crystal, space group, method, magnetic moment per atom [μ_B/atom]
Ca3Si2C2, Cmcm, hybrid DFT (HSE06), 0.00
BaFe2OS2, Pmmn, DFT (r2SCAN), 0.00